{"formula": "a-InGaZnO4 at a low density of 5.24 g/cm³", "case": "O atom (bonded to 2 In, 1 Ga and 1 Zn; 2.99 Å from the defect) at an O vacancy holding two H (charge 0; as two H on metals; the missing O was bonded to 2 In and 2 Zn; nearest metals In at 1.9 Å, In at 2.2 Å, Zn at 2.3 Å, Zn at 2.3 Å and Ga at 3.4 Å)", "xc": "LAK on r²SCAN geometries", "remark": "such values missed their lab check; a learned potential made the glass", "¹⁷O quadrupole coupling constant (C_Q) [MHz]": -2.57}